* CuPtMo₂S₆ (#149): r2SCAN+rVV10 density 6.01 g cm⁻³, signed distance to the hull of all other phases (positive above) 136 meV atom⁻¹, cohesive energy per atom 4.69 eV atom⁻¹, DOS at the Fermi level 0.13 per eV per atom
* NbZnAlSi (#44): r²SCAN density 5.94 g cm⁻³, cohesive energy per atom 4.35 eV atom⁻¹, DOS at the Fermi level 0.338 per eV per atom
* double perovskite barium manganese tungstate: r2SCAN+U density 7.28 g cm⁻³, signed distance to the hull of all other phases (positive above) -59 meV atom⁻¹
* Sc₂SnTe₄ (#12), no spin: r2SCAN+rVV10 density 5.46 g cm⁻³, cohesive energy per atom 4.18 eV atom⁻¹
* Y₂CuHfO₆ (#15): r²SCAN density 6.93 g cm⁻³, cohesive energy per atom 6.75 eV atom⁻¹
* Cs8TeSe3 (I4/mmm): r²SCAN density 3.76 g cm⁻³, signed distance to the hull of all other phases (positive above) 4 meV atom⁻¹, cohesive energy per atom 2.54 eV atom⁻¹
* Ti₂SnO₆ (#60): r2SCAN+rVV10 density 5.37 g cm⁻³, signed distance to the hull of all other phases (positive above) 12 meV atom⁻¹, cohesive energy per atom 6.27 eV atom⁻¹
* LaNbF₇ (#14): r2SCAN+rVV10 density 4.97 g cm⁻³, signed distance to the hull of all other phases (positive above) 17 meV atom⁻¹, cohesive energy per atom 5.74 eV atom⁻¹
* Ni3Fe3O8 (Imma): r2SCAN+U density 5.44 g cm⁻³, signed distance to the hull of all other phases (positive above) 29 meV atom⁻¹, DOS at the Fermi level 0.31 per eV per atom
* Co₂Be₂Al (#123): r²SCAN density 5.68 g cm⁻³, signed distance to the hull of all other phases (positive above) 39 meV atom⁻¹, cohesive energy per atom 4.44 eV atom⁻¹, DOS at the Fermi level 0.24 per eV per atom
* Mo₉Ge (#88): r²SCAN density 10.05 g cm⁻³, signed distance to the hull of all other phases (positive above) 72 meV atom⁻¹, cohesive energy per atom 5.45 eV atom⁻¹, DOS at the Fermi level 0.59 per eV per atom
* IrP₂O₅ (#150): r2SCAN+rVV10 density 5.23 g cm⁻³, signed distance to the hull of all other phases (positive above) 167 meV atom⁻¹, cohesive energy per atom 5.34 eV atom⁻¹, DOS at the Fermi level 0.15 per eV per atom
* AuIrO₄ (#12): r2SCAN+rVV10 density 9.72 g cm⁻³, signed distance to the hull of all other phases (positive above) 70 meV atom⁻¹, cohesive energy per atom 4.30 eV atom⁻¹, DOS at the Fermi level 0.26 per eV per atom
* BiAlO₃ (#4): r²SCAN density 6.40 g cm⁻³, signed distance to the hull of all other phases (positive above) 82 meV atom⁻¹, cohesive energy per atom 5.10 eV atom⁻¹ [expt.: BiAlO3 (perovskite, R3c): density = 8.201 g/cm³ (from unit-cell volume)]
* Mo₃CoP₄ (#187): r2SCAN+rVV10 density 7.15 g cm⁻³, signed distance to the hull of all other phases (positive above) 1 meV atom⁻¹, cohesive energy per atom 5.33 eV atom⁻¹, DOS at the Fermi level 0.33 per eV per atom
* Ni₃GeS₅ (#63): r2SCAN+rVV10 density 4.25 g cm⁻³, signed distance to the hull of all other phases (positive above) 270 meV atom⁻¹, cohesive energy per atom 4.00 eV atom⁻¹, DOS at the Fermi level 0.51 per eV per atom
* Co₃Pd₂Cu₄H₅ (#139): r²SCAN density 8.77 g cm⁻³, signed distance to the hull of all other phases (positive above) 95 meV atom⁻¹, cohesive energy per atom 3.50 eV atom⁻¹, DOS at the Fermi level 0.22 per eV per atom
* RbOs(BO₃)₂ (#148): r²SCAN density 4.93 g cm⁻³, signed distance to the hull of all other phases (positive above) 65 meV atom⁻¹, cohesive energy per atom 5.82 eV atom⁻¹
* Fe₂AlSb (#164): r2SCAN+rVV10 density 6.39 g cm⁻³, signed distance to the hull of all other phases (positive above) 91 meV atom⁻¹, cohesive energy per atom 4.17 eV atom⁻¹, DOS at the Fermi level 0.55 per eV per atom
* ZnGaF3 (R-3c): r²SCAN density 4.82 g cm⁻³, signed distance to the hull of all other phases (positive above) 190 meV atom⁻¹, cohesive energy per atom 3.53 eV atom⁻¹
* Ga₂HfO₅ (#36): r²SCAN density 6.92 g cm⁻³, signed distance to the hull of all other phases (positive above) 103 meV atom⁻¹, cohesive energy per atom 5.91 eV atom⁻¹
* GdCu₂InCr₈S₁₆ (#160): r²SCAN density 4.20 g cm⁻³, cohesive energy per atom 4.25 eV atom⁻¹
* AgGeSiTe₄ (#12): r2SCAN+rVV10 density 5.50 g cm⁻³, signed distance to the hull of all other phases (positive above) 30 meV atom⁻¹, cohesive energy per atom 3.20 eV atom⁻¹, DOS at the Fermi level 0.14 per eV per atom
* MgNi₂Al (#225): GGA-PBEsol density 5.60 g cm⁻³, signed distance to the hull of all other phases (positive above) 43 meV atom⁻¹, DOS at the Fermi level 0.53 per eV per atom